First-principles data

Cu in Fm-3m, #225, uniaxial strain ⊥ (100), zero transverse strain by r2SCAN meta-GGA => length of the most stretched Cu–Cu bond at 15% tensile strain 2.723 Å
underdense amorphous InGaZnO₄ of density 4.75 g/cm³, O atom (bonded to 2 In, 1 Ga and 1 Zn; 2.87 Å from the defect) at an O vacancy holding one H (charge -1; as H on metal; the missing O was bonded to 2 In, 1 Ga and 1 Zn; nearest metals Zn at 2.1 Å, Ga at 2.2 Å, In at 2.6 Å, Ga at 3.2 Å and In at 3.2 Å) by LAK on r²SCAN geometries (remark: such values missed their lab check; a learned potential made the glass; it may ionize in a larger cell; metals trap two of the electrons, and in HSE06 such forms are almost never as stable as charge +1; includes a lasting rearrangement of the glass) => oxygen-17 quadrupolar coupling C_Q 2.63 MHz
polar Pca2₁ Hf₀.₅Zr₀.₅O₂ with cation-site fractions of 12.5% Y and 12.5% Nb, zero stress, one Hf₁₂Zr₁₂Y₄Nb₄O₆₄ special quasirandom structure (SQS) by HSE06 hybrid DFT (remark: not checked against measurements) => mean high-frequency relative permittivity 4.61
pristine Mo(110), reaction C4H7O* + H2O → butanal + OH* at a full inhibitor layer of butanal (bound by butanal → C4H7O* + ½ H2; 5.9 per nm²), 1.54 nm² supercell by rev-vdW-DF2//r²SCAN+rVV10 (remark: r2SCAN+rVV10 missed its lab check on layers' densities and losses; a higher saddle may lie on the way; the reference surface relaxed to a lower form) => E_TS − E_IS, with the adsorbed state as initial state (IS) 0.60 eV, saddle-point energy relative to the isolated reactants 0.52 eV
Si₂N₂O in Cmc2₁, #36, H–vacancy defect pair (Hᵢ–Va_Si), charge -3, C1 symmetry, local vibrational mode: the only one, mainly a stretch of O-H by RPBE at r²SCAN's lattice (remark: rough, as the stretch pulls hard on its neighbours) => harmonic frequency 2889 cm^-1
H⁺ fragment ion production via e⁻ + SbHCl → SbCl + H⁺ + 2e⁻ in the gas phase by PBE0-D3(BJ)//ωB97X-D3(BJ) (remark: not checked against measurements) => 0 K thermochemical threshold energy 16.09 eV
conversion of aqueous [Zn(C₃H₄N₂)(H₂O)₅]²⁺ to [Zn(C₃H₄N₂)(OH)(H₂O)₃]⁺ and H⁺ accompanied by loss of one H₂O, ligand, in any protonation state: pyrazole by ωB97M-V/SMD//B3LYP-D4 with no outer waters and a literature proton hydration energy (remark: this method missed its lab check; the method's mean absolute error on like measurements is 4.1 log units) => acid dissociation constant (pKa) at 25 °C 6.7, standard Gibbs free energy change for the reaction at 25 °C 38.4 kJ/mol
clean TiN(100), reaction Ru(tmm)(CO)3 → Ru(tmm)(CO)2* + CO* (Ru(tmm)(CO)3 = tricarbonyl(trimethylenemethane)ruthenium) at a full inhibitor layer of 3-hexyne (bound by hexyne → C6H9* + ½ H2; 2.8 per nm²), 1.78 nm² supercell, gas pressure 10 Pa by transition-state theory on r²SCAN+rVV10 (remark: not checked against measurements; from a constrained structure, not a true saddle; its electronic state is in doubt; the product can fall back, so it assumes a further step that takes 1 s; with estimated vibrations) => log10 of the net rate per site in s⁻¹ at 150 °C, for this reaction in the absence of competing ones -19.9, log10 of the net rate per site in s⁻¹ at 250 °C, for this reaction in the absence of competing ones -18.7, log10 of the net rate per site in s⁻¹ at 350 °C, for this reaction in the absence of competing ones -17.9
Si3Ge (P-4m2) with As on 0.694% of the Si sites (2.5×10²⁰ cm⁻³), ordered alloy, periodic array of neutral dopants, site beside 2 Si and 2 Ge, at the undoped r2SCAN lattice, site symmetry mm2, no spin-orbit coupling by TASK on r²SCAN geometries (remark: the same calculation in HSE06 missed its lab check; another form is close in energy, and other methods may prefer it) => electron optical mass parallel to c for the rigid-band host at equal carrier concentration 0.321 m0, optical effective mass normal to c of the undoped host at the same electron density in the rigid-band approximation 0.557 m0
amorphous gallium-zinc oxide (1:2 Ga:Zn), O atom (neighbours Zn at 1.89 Å (which has 4 O), Zn at 1.98 Å (4 O), Ga at 2.01 Å (4 O), Zn at 2.12 Å (4 O); 2.99 Å from the defect) at an O vacancy (charge +1; the missing O was bonded to 1 Ga and 3 Zn; nearest metals Ga at 2.0 Å, Zn at 2.1 Å, Zn at 2.3 Å, Zn at 2.4 Å and Zn at 3.5 Å) by HSE06 on r²SCAN geometries (remark: not checked against measurements; a learned potential made the glass; this form is never the stable one in HSE06) => A_iso(¹⁷O) -63.9 MHz, principal ¹⁷O HFCC (smallest in magnitude) -56.5 MHz, principal ¹⁷O HFCC (middle in magnitude) -56.7 MHz, largest-magnitude principal component of the oxygen-17 hyperfine interaction -78.5 MHz
extra Rh atom in amorphous fluorosilicate glass (SiOF) with 7% F, E_F at midgap by HSE06 on r²SCAN geometries (remark: not checked against measurements; the glass is a bond-switching model) => thermodynamically stable charge state 1 e
fluorine substituting for oxygen in amorphous indium gallium zinc oxide (In:Ga:Zn = 1:4:1), E_F − E_CBM = 0, vs. ½F₂ and ½O₂ by HISS (remark: a learned potential made the glass; not checked against measurements; some of its traps are shallow in r2SCAN, and may ionise in a larger cell) => std. dev. of formation energy over sites, q = -1 0.36 eV
dimerized Si(100) (2×1) fully covered by OH/H pairs, one per dimer, with the OH groups in line along one side of the row, Cl atom (bonded to Ta; one of 5 alike) of intact adsorbed TaCl5, areal coverage of 0.85 per square nanometer by PBEsol ΔSCF on r²SCAN+rVV10 geometries (remark: its lab check passed, but had no case like this) => E_B(Cl 2p3/2) (adsorbate-free surface E_vac = 0, calibrated to one experimental line) 203.40 eV
pristine W(110), methoxo(methyl)bis(methylcyclopentadienyl)hafnium adsorbed on a full inhibitor layer of aniline (bound by aniline → C6H6N* + ½ H2; 2.0 per nm²), 1.48 nm² supercell by transition-state theory on optB88-vdW//r²SCAN+rVV10 (remark: not checked against measurements; with estimated vibrations) => Arrhenius parameter E_a of molecular desorption at 250 °C 1.08 eV, common logarithm of k_des in s⁻¹ for the molecularly adsorbed species leaving intact at 150 °C 5.9, common logarithm of k_des in s⁻¹ for the molecularly adsorbed species leaving intact at 250 °C 8.4, common logarithm of k_des in s⁻¹ for the molecularly adsorbed species leaving intact at 350 °C 10.0
hydrogenated amorphous silicon carbonitride (SiCN:H) with 39% H (modelled as Si36N22C28H54), reaction Si-H + H2O → Si-OH + H2 of one molecule with one Si-H bond, at one 1.49 Å bond picked as typical, with the attacked Si bonded to 1 H and 3 C, and the leaving H to 1 Si, at the transition state by r²SCAN+rVV10 (remark: the glass is a bond-switching model) => imaginary frequency (rest of the glass fixed) 874 cm^-1, separation between the Si under attack and the departing H 1.76 Å, d(Si–O) between the attacked atom and the O from the molecule 1.95 Å, distance between the O of the molecule and the transferred H 1.10 Å, H–H distance between the leaving and transferred atoms 1.17 Å
aqueous-phase scission of the Si-C linkage by OH⁻ in the Si(OH)F₂-CH₃ cluster representing an organosilicate low-κ dielectric, extra explicit waters: 3, etchant: 1 M, mechanism: associative by ωB97M-V/SMD//B3LYP-D4 (remark: this method missed its lab check; the change with temperature is unreliable) => ΔG‡ at 80 °C (maximum rise in G from the reactants or any prior minimum) 152.3 kJ/mol, log10(k_Eyring/s⁻¹) per bond at 80 °C with 1 mol/L etchant -9.7
nitrogen substituting for oxygen in amorphous indium gallium zinc oxide (In:Ga:Zn = 5:1:3), mean value over the sites by HISS (remark: a learned potential made the glass; not checked against measurements, and a related check on crystals missed; the sites that gave a value needn't be typical) => reaction energy for filling the oxygen vacancy with ½N₂ (charge state 0 → -1, Fermi level at the CBM, negative if favorable) 0.15 eV, reaction energy for filling the oxygen vacancy with ½N₂ (charge state +2 → -1, Fermi level at the CBM, negative if favorable) -0.01 eV
the Σ33 (225)[1-10] symmetric tilt grain boundary in fcc Ag by r2SCAN meta-GGA (remark: may include another fault beside the boundary; a lower structure may exist; may depend on the cell's size) => min. Ag-Ag interatomic distance, d_min 2.67 Å
RuAl in Pm-3m, #221, V_Ru–H complex, H coordinated by 1 Ru, vacancy formation energy included, H referenced to gas-phase H₂ and removed Ru to elemental Ru by RPBE on rescaled r²SCAN geometries (remark: not checked against measurements) => dissolution energy neglecting zero-point vibrations 1.60 eV, ΔE_sol (with r2SCAN ZPE correction) 1.65 eV
regular Ga-O bond near the interface of amorphous SiO2 on β-Ga2O3(-201), 0.0 Å into the β-Ga2O3 from interface 1, total charge 0, reaction: Ga-O + H2 → Ga-H + H-O by HISS (remark: one path at one site in one model; the bonds that change differ from those named; not checked against measurements) => relative energy of the initial state (zero: separated neutral site and H₂ gas molecule) 0.62 eV, relative energy of the transition state (zero: separated neutral site and H₂ gas molecule) 0.67 eV, E_FS − E(site⁰) − E(H₂, gas) -0.47 eV
gaseous NbI2⁻, quintet, anion of: niobium diiodide by ωB97M-V//ωB97X-D3(BJ) (remark: the singlet is spin-contaminated, so the true gap may differ much) => electronic energy of the singlet state with respect to the quintet state 0.63 eV
3C-SiC (F-43m) with As on 3.12% of the C sites (1.5×10²¹ cm⁻³), periodic array of neutral dopants, at the undoped r2SCAN lattice, no spin-orbit coupling by r2SCAN meta-GGA (remark: not checked against measurements) => energy shift of the top of the valence band on doping, with the cores of the host atoms lined up 0.052 eV, remaining spectral weight at the top of the valence band 91 %, As contribution to the valence band maximum 7.3 %, energy shift of the bottom of the conduction band on doping, with the cores of the host atoms lined up -0.106 eV, unfolded spectral weight of the conduction band minimum 99 %, atom-projected weight of As at the conduction band edge E_C 2.4 %
4H-SiC:In (P63mc, [In] = 1.3×10²¹ cm⁻³, 2.78% of C sites), periodic neutral impurity centers of 3m symmetry, hexagonal site with a first shell of 4 Si, pristine r2SCAN lattice vectors, non-SOC calculation by LAK on r²SCAN geometries (remark: not checked against measurements; another form is close in energy, and other methods may prefer it) => theoretical mean energy of the lowest majority-spin impurity band in the gap (above the valence band edge) 1.14 eV, theoretical bottom of the lowest majority-spin impurity band in the gap (above the valence band edge) 0.91 eV, theoretical top of the lowest majority-spin impurity band in the gap (above the valence band edge) 1.28 eV, occupancy f of the lowest majority-spin impurity band (IB) in the gap 100 %, share on In of the lowest majority-spin impurity band in the gap 34 %, share on In's neighbors of the lowest majority-spin impurity band in the gap 28 %
amorphous mixed oxide of indium, gallium and zinc in the atomic proportions 1:1:4, Ga atom (neighbours O at 1.88, 1.91, 1.92 and 2.04 Å; H at 1.74 Å; nearest metal Zn at 2.90 Å; 1.74 Å from the defect) at an O vacancy holding one H (charge +1; as H on metal; the missing O was bonded to 1 In, 1 Ga and 2 Zn; nearest metals Ga at 1.9 Å, Zn at 2.0 Å, In at 2.5 Å, Zn at 2.6 Å and Zn at 3.3 Å) by LAK on r²SCAN geometries (remark: such values missed their lab check; a learned potential made the glass; the sign means little, as η is near 1) => ⁷¹Ga C_Q 25.2 MHz, asymmetry η_Q of the quadrupole coupling tensor 0.92